First-principles data

Formula & Case & Theory & Remark & Energy required for removal at the least strongly held site found, any ligands being taken from the surface [eV] \\
\hline
S/Si(100), coverage 10.2 S nm⁻², adsorbed on the clean p(2×2) buckled-dimer reconstruction & removal of one surface atom as Si(g), A = 1.18 nm² per surface cell & r2SCAN+rVV10 & not checked against measurements; a rebuilt layer, which a real surface needn't reach; an upper bound & 6.14 \\
initially bare In0.5Ga0.5As(110), after adsorbing 8.2 Cl per nm² & removal of one surface atom as InCl3(g), 1.46 nm² cell & rev-vdW-DF2//r2SCAN+rVV10 & not checked against measurements; a rebuilt layer, which a real surface needn't reach; an upper bound; the alloy is an ordered stand-in & 2.03 \\
HF-treated MoO3(010) (alpha phase, bare before treatment, 7.0 molecules adsorbed per nm²) & removal of one surface atom as H2O(g), A = 1.29 nm² per surface cell & r2SCAN+rVV10 & not checked against measurements; a rebuilt layer, which a real surface needn't reach; an upper bound; the slab may be too thin & 0.92 \\
bare Pd(111) following oxygen adsorption, 1.3 × 10¹⁴ cm⁻² O added & removal of one surface atom as PdO(g), A = 0.79 nm² per surface cell & rev-vdW-DF2//r2SCAN+rVV10 & not checked against measurements; an upper bound; its electronic state is in doubt; r2SCAN+rVV10's magnetism here may be an artefact & 6.09 \\
Ge(111):H (one H per top Ge atom) after 4.8 nm⁻² of the H is displaced by F & removal of one surface atom as GeF2(g), A = 1.25 nm² per surface cell & r2SCAN+rVV10 & not checked against measurements; an upper bound & 3.44 \\
(100) face of cubic TaN carrying 7.8 adsorbed hydrogen atoms per nm², with no adsorbates beforehand & removal of one surface atom as NH3(g), A = 0.77 nm² per surface cell & rev-vdW-DF2//r2SCAN+rVV10 & not checked against measurements; a rebuilt layer, which a real surface needn't reach; an upper bound; r2SCAN+rVV10's magnetism here may be an artefact; the starting surface has a lower form & 2.90 \\
anatase TiO2(001) fluorinated with 4.7 terminal F nm⁻², plus 1.6 HF nm⁻² adsorbed & removal of one surface atom as TiF4(g), A = 1.28 nm² per surface cell & RPBE//r2SCAN+rVV10 & not checked against measurements; a rebuilt layer, which a real surface needn't reach; an upper bound & 1.13 \\
initially bare Si0.5Ge0.5(100), with buckled dimers (p(2×2)), after adsorbing 1.6 H per nm² & removal of one surface atom as GeH(g), 1.23 nm² cell & HSE06//r2SCAN+rVV10 & not checked against measurements; an upper bound; one random arrangement of the alloy & 5.73 \\